First-principles data

The reaction AlMe3 → AlMe2* + Me* (AlMe3 = trimethylaluminium) at a full inhibitor layer of bis(dimethylamino)dimethylsilane (bound by SiMe2(NMe2)2 → SiC6H17N2* + ½ H2; 1.9 per nm²) on bare Ru(0001) (1.57 nm² cell) was studied in rev-vdW-DF2//r2SCAN+rVV10 (remark: not checked against measurements; from a constrained structure, not a true saddle; the inhibitors move aside, over an unknown barrier; the top may be a constrained point on the way into the layer), where its ΔE‡ relative to the separated reactants equals -0.03 eV.